With r2SCAN, we obtain for Al8N4P2SbAs (Pm, monoclinic) (remark: doubtful: the cell and its end members may not have kept one structure) an Al4N2PAs–Al4N2PSb mixing energy (R3m endmembers as reference) of 56.10 meV/atom.